Compound; System; Method; Remark; CN_eff (cation layer 1 from the surface, two-face average); CN_eff (cation layer 2 from the surface, two-face average); CN_eff (cation layer 3 from the surface, two-face average); CN_eff (cation layer 4 from the surface, two-face average); CN_eff (cation layer 5 from the surface, two-face average)
free-standing wurtzite (P6_3mc) ZnO(11-20) slab with 10 cation layers; 1 H2O adsorbed on each surface per 29 Å² cell; r2SCAN+rVV10; not checked against measurements; 3.4; 4.0; 4.0; 4.0; 4.0